Mn2Fe3Al4 in P-3m1, at 12 GPa by WC => N(E) within ~0.2 eV of EF 0.826 states/eV per atom, spin polarization near the Fermi level -23.01 %, maximum atom-resolved spin moment 1.526 μB
V5Co in Cmmm, +1.5% biaxial strain in the (001) plane by v2-sregTM => N(E) within ~0.2 eV of EF 0.925 states/eV per atom
KLiTlP in R3m by PET-OMAD-S (machine-learned potential) => incompressibility 23 GPa
AgCu₂I₄ in P4̄2m by PBEsol => N(E) within ~0.2 eV of EF 0.725 states/eV per atom
ordered Hf₀.₇₅Zr₀.₂₅P in P3m1 by PET-OMAD-S (machine-learned potential) => volume 17.7 Å³ per atom
Nb3In in Pm-3n, +1.5% uniaxial strain along [110] by r2SCAN => computed band-gap energy 0.00 eV [measured: unstrained Nb3In (Pm-3n): band gap = 0 eV (a metal, no gap)]
PtAgCuAl in Pmmm by PBEsol => N(E) within ~0.2 eV of EF 0.383 states/eV per atom, mean carrier speed at the Fermi energy 6.838 10⁵ m/s
Ca₆Sc₂O in Fm3̄m by HSE06 (remark: without LO-TO splitting) => highest phonon wavenumber at q = 0 (without LO–TO splitting) 239 1/cm
Mg₂IrO₄ in P2/m by SevenNet-0 (machine-learned potential) => GH 60.10 GPa, E_Hill 155.0 GPa, Poisson's ratio νH in the Hill approximation 0.289, polycrystalline longitudinal elastic wave velocity vl 5.542 km/s, transverse sound velocity vt of the polycrystalline aggregate 3.018 km/s, ΘD (elastic) 451.2 K
Ti3NbRu2 in P4/mmm by r2SCAN => lowest zone-centre optic mode frequency (negative when imaginary) 112.4 1/cm
ordered GaSb₀.₅As₀.₅ in Imm2 by MACE-MPA-0 (machine-learned potential) => volume 28.7 Å³ per atom
ordered Sr₀.₅Ca₀.₅ZrO₃ in I4̄2m by PBEsol => computed band-gap energy 3.77 eV
MoCr₄In in F4̄3m by r²SCAN+rVV10 => computed band-gap energy 0.00 eV
HfZrSTeSe2 in Pm, -2.25% biaxial strain in the (100) plane by r²SCAN+D3(BJ) => volume 25.4 Å³ per atom
ScMn₂ in Fd3̄m, cell parameters taken from HoMn₂ by PBEsol (remark: doubtful) => maximum atom-resolved spin moment 0.282 μB
HfCo5 in F-43m by HISS => volume 13.8 Å³ per atom